Calculated properties

Q: What does DD-PBE0 on HSE06 geometries give for the vacancy-Na pair (V_O–Na_Zn) in zinc oxide (ZnO) (charge 0, spin 1/2, about Cs symmetry, nucleus: O with 4 Zn at 1.93 to 1.99 Å, 1.93 Å from the atom with the most spin, mean of 2 alike) (remark: this charge is never the stable one)?
A: The isotropic ¹⁷O HFCC is -24.1 MHz, the anisotropic ¹⁷O hyperfine coupling constant b (A∥ = a + 2b) is -5.02 MHz, the ¹⁷O quadrupolar coupling constant C_Q is -0.63 MHz and the spin-up minus spin-down electron count in the atom's Voronoi cell is 0.034 electrons.

Q: What does r2SCAN on HSE06 geometries give for Zr on Hf's site next to interstitial Cu in monoclinic HfO2 [P21/c] (charge +2, spin 1/2, about C1 symmetry, nucleus: O with 1 Cu at 1.91 Å and 3 Hf at 2.15 to 2.21 Å, 1.91 Å from the atom with the most spin) (remark: in a test radical the isotropic part was over 25% off the all-electron value)?
A: The isotropic ¹⁷O HFCC is -42.9 MHz and the anisotropic ¹⁷O hyperfine coupling constant b (A∥ = a + 2b) is -18.3 MHz.

Task: estimate the PBEsol on HSE06 geometries result for the Li-Zn pair (Liᵢ–Zn_Ga) in monoclinic gallium oxide (charge +1, spin 1/2, on the Ga site with 4 O at a mean 1.84 Å, about C1 symmetry, nucleus: O with 3 Ga at 1.88 to 2.03 Å, 2.31 Å from the atom with the most spin).
Answer: isotropic ¹⁷O HFCC -41.5 MHz, anisotropic ¹⁷O hyperfine coupling constant b (A∥ = a + 2b) -49.4 MHz, ¹⁷O quadrupolar coupling constant C_Q -0.51 MHz and spin-up minus spin-down electron count in the atom's Voronoi cell 0.310 electrons

Task: estimate the HSE06 result for substitutional Mo on the Zr site in monoclinic zirconia (charge 0, spin 1, about C1 symmetry, nucleus: O with 3 Zr at 2.17 to 2.27 Å, 1 Mo at 2.20 Å and 1 O at 2.50 Å, 2.2 Å from the atom with the most spin).
Answer: isotropic ¹⁷O HFCC 1.34 MHz, anisotropic ¹⁷O hyperfine coupling constant b (A∥ = a + 2b) 1.98 MHz, ¹⁷O quadrupolar coupling constant C_Q -1.75 MHz, electric field gradient asymmetry parameter 0.40, spin-up minus spin-down electron count in the atom's Voronoi cell 0.021 electrons and l = 1 component of the spin population in the atom's PAW sphere -0.001 electrons

Q: What does DD-PBE0 on HSE06 geometries give for the Y-C pair (Y_Al–C_O) in corundum (alumina) (charge 0, spin 1, about C1 symmetry, nucleus: O with 3 Al at 1.83 to 2.02 Å and 1 Y at 2.26 Å, 2.69 Å from the atom with the most spin)?
A: The isotropic ¹⁷O HFCC is -13.0 MHz, the anisotropic ¹⁷O hyperfine coupling constant b (A∥ = a + 2b) is -4.32 MHz, the ¹⁷O quadrupolar coupling constant C_Q is 2.80 MHz and the spin-up minus spin-down electron count in the atom's Voronoi cell is 0.050 electrons.

Q: What does PBEsol on HSE06 geometries give for the N-N pair (N_O–N_O) in magnesium oxide (MgO) (charge +2, spin 1, about D2h symmetry, nucleus: O with 6 Mg at 2.09 to 2.17 Å, 2.72 Å from the atom with the most spin, mean of 4 alike)?
A: The isotropic ¹⁷O HFCC is 1.34 MHz, the anisotropic ¹⁷O hyperfine coupling constant b (A∥ = a + 2b) is -1.73 MHz, the ¹⁷O quadrupolar coupling constant C_Q is 1.21 MHz and the spin-up minus spin-down electron count in the atom's Voronoi cell is 0.021 electrons.

Task: estimate the PBEsol on HSE06 geometries result for Al on Ge's site next to P on Ge's site in α-quartz GeO2 [P3121] (charge +1, spin 1/2, about C1 symmetry, nucleus: O with 1 Ge at 1.83 Å and 1 Al at 1.85 Å, with the most spin) (remark: HSE06, which gave the structure, may spread the hole too far).
Answer: isotropic ¹⁷O HFCC -19.1 MHz, anisotropic ¹⁷O hyperfine coupling constant b (A∥ = a + 2b) -79.6 MHz, ¹⁷O quadrupolar coupling constant C_Q -6.26 MHz and spin-up minus spin-down electron count in the atom's Voronoi cell 0.539 electrons

Q: What does DD-PBE0 on HSE06 geometries give for the Zn-N pair (Zn_Sn–N_O) in rutile tin dioxide [P4₂/mnm, No. 136] (charge -2, spin 1/2, about C2v symmetry, nucleus: O with 2 Sn at 1.98 to 2.00 Å and 1 Zn at 2.14 Å, 2.95 Å from the atom with the most spin, mean of 4 alike)?
A: The isotropic ¹⁷O HFCC is -0.84 MHz, the anisotropic ¹⁷O hyperfine coupling constant b (A∥ = a + 2b) is -1.31 MHz and the spin-up minus spin-down electron count in the atom's Voronoi cell is 0.005 electrons.

Task: estimate the HSE06 result for Ir on Ti's site in rutile TiO2 [P42/mnm] (charge 0, spin 1/2, about C2h symmetry, nucleus: O with 1 Ir at 1.96 Å and 2 Ti at 1.97 to 1.98 Å, 1.96 Å from the atom with the most spin, mean of 2 alike).
Answer: isotropic ¹⁷O HFCC -3.89 MHz, anisotropic ¹⁷O hyperfine coupling constant b (A∥ = a + 2b) -12.5 MHz, ¹⁷O quadrupolar coupling constant C_Q -4.50 MHz, electric field gradient asymmetry parameter 0.28, spin-up minus spin-down electron count in the atom's Voronoi cell 0.076 electrons and atomic s spin population ρ_s (PAW sphere) 0.001 electrons

Task: estimate the r2SCAN on HSE06 geometries result for the Zr-As pair (Zr_Si–As_Si) in alpha-quartz silica (charge 0, spin 1/2, about C1 symmetry, nucleus: O with 1 Si at 1.63 Å, 1 As at 1.86 Å and 1 Zr at 2.84 Å, 1.86 Å from the atom with the most spin) (remark: this charge is never the stable one; in a test radical the isotropic part was over 25% off the all-electron value).
Answer: isotropic ¹⁷O HFCC -134 MHz and anisotropic ¹⁷O hyperfine coupling constant b (A∥ = a + 2b) -39.3 MHz

Task: estimate the PBEsol on HSE06 geometries result for the H-Si pair (Hᵢ–Si_Hf) in zircon-type hafnium silicate (charge 0, spin 1/2, about C1 symmetry, nucleus: O with 2 Si at 1.66 to 1.70 Å and 1 Hf at 2.35 Å, 1.7 Å from the atom with the most spin) (remark: this charge is never the stable one).
Answer: isotropic ¹⁷O HFCC -63.9 MHz, anisotropic ¹⁷O hyperfine coupling constant b (A∥ = a + 2b) -7.53 MHz, ¹⁷O quadrupolar coupling constant C_Q -4.62 MHz and spin-up minus spin-down electron count in the atom's Voronoi cell 0.049 electrons

Q: What does r2SCAN on HSE06 geometries give for the La-F pair (La_Zr–F_O) in ordered Hf₀.₅Zr₀.₅O₂ [Pc, No. 7] (polar orthorhombic phase, Hf and Zr in alternate (001) planes, charge -1, spin 1/2, on the O site with 1 Hf and 2 Zr at a mean 2.11 Å, about C1 symmetry, nucleus: O with 2 Zr at 2.01 to 2.21 Å and 1 Hf at 2.08 Å, 2.21 Å from the atom with the most spin) (remark: this charge is never the stable one; in a test radical the isotropic part was over 25% off the all-electron value)?
A: The isotropic ¹⁷O HFCC is -8.02 MHz and the anisotropic ¹⁷O hyperfine coupling constant b (A∥ = a + 2b) is -3.17 MHz.

Task: estimate the HSE06 result for substitutional Cu on the Y site in C-type yttrium oxide (charge +1, spin 1/2, on the Y site with 6 O at a mean 2.28 Å, about C1 symmetry, nucleus: O with 1 Cu at 1.91 Å and 3 Y at 2.35 to 2.74 Å, 3.05 Å from the atom with the most spin).
Answer: isotropic ¹⁷O HFCC -4.44 MHz, anisotropic ¹⁷O hyperfine coupling constant b (A∥ = a + 2b) -4.95 MHz, ¹⁷O quadrupolar coupling constant C_Q -7.79 MHz, electric field gradient asymmetry parameter 0.14, spin-up minus spin-down electron count in the atom's Voronoi cell 0.029 electrons and atomic s spin population ρ_s (PAW sphere) 0.001 electrons